With GAM, we obtain for a neutral Zr-on-As antisite (6-fold site) in ZrTiAs2 (R3m) (28-atom cell, from the pure elements) (remark: doubtful: it includes the strain energy of another functional's geometry) an energy of formation of 4.4 eV. With mBEEF, we obtain for the (110) surface of Hf2FeIn (P4/mmm) (4.3 Å film) an average DOS within approximately ±0.2 eV of the Fermi level of 0.885 states/eV per atom. With PBEsol, we obtain for Cd$_{5}$Pb$_{2}$Te$_{7}$ (No. 1) a cell length a of 4.586 Å, a cell parameter along the b axis of 10.25 Å and a unit-cell edge length c of 11.69 Å. With r2SCAN+SOC, we obtain for a $\mathrm{Zn_{Ga}}$ center in Ga$_{2}$Cu$_{2}$Se$_{3}$Te (No. 5) (substituted fraction x = 1/8) a computed maximum bandgap in the neighbourhood of the Fermi energy of 0.585 eV and a computed HOMO-LUMO energy gap ΔE$_{HL}$ of 0.000 eV. Calculations on the (11-20) surface of CaGeSeO6 (P312) (7.3 Å film) with r²SCAN yield a CBM depth below vacuum of 4.8 eV. Calculations on niobium-site vanadium in MoNbB$_{2}$ (No. 38) (substituted fraction x = 1/7) with r²SCAN yield an energy of substitution of 0.1 eV. With MACE-MPA-0 (machine-learned potential), we obtain for Pb$_{6}$S$_{5}$Te (No. 10) a B$_{0}$ of 46 GPa. With BEEF-vdW, we obtain for a Zn$_{2}$CoSc$_{3}$(110) slab (No. 123) (9.0 Å slab) an electron work function of 3.8 eV. Calculations on the (100) surface of YVGe (P4/nmm) (5.8 Å film) with r²SCAN (remark: doubtful) yield an electron work function of 3.5 eV. Calculations on In3GaAl4Sb3As5 (Pm) with GW (G0W0@r2SCAN) yield a computed VBM–CBM gap of 1.1 eV. With r²SCAN, we obtain for InCs$_{2}$Cl$_{5}$ (No. 107) an elastic constant C$_{44}$ of 6.02 GPa, a Voigt-Reuss-Hill Poisson ratio ν$_{VRH}$ of 0.311, a longitudinal acoustic velocity (polycrystalline average) of 2.356 km/s, an aggregate shear-wave velocity V$_{S}$ of 1.235 km/s and a Θ$_{D}$ (elastic) of 124.0 K. With LDA, we obtain for Co$_{4}$YMg (No. 216) a net spin moment of 0.7 μ_B/atom.